DFT results

[DFT-r2SCAN] Y2ScRu [Pnma], (001) surface: E_surf = 1.2 J m⁻²
[DFT-r2SCAN] LaTa3O9 [Pnma], (010) surface: E_surf = 1.3 J m⁻²
[DFT-r2SCAN] Bi₂PtZr₆ [P6̄2m, #189], (101̄0)-oriented surface: E_surf = 1.4 J m⁻²
[DFT-r2SCAN] Fe₃Mn₂Ge [I4₁/amd, #141], (112)-oriented surface: E_surf = 1.9 J m⁻²
[r2SCAN+rVV10] TaSn₁₁Pb₄Te₁₆ [Cm, #8], (111)-oriented surface: E_surf = 0.4 J m⁻²
[DFT-r2SCAN] Pt₇Rh₁₆Ge [Cm, #8], (203̄)-oriented surface: E_surf = 2.4 J m⁻²
[r2SCAN+rVV10] alpha-MoCs₂O₄, (210)-oriented surface: E_surf = 0.3 J m⁻²
[r2SCAN+U] CrFeMgO₄ [Imma, #74], (103)-oriented surface (remark: may be polar): E_surf = 1.7 J m⁻²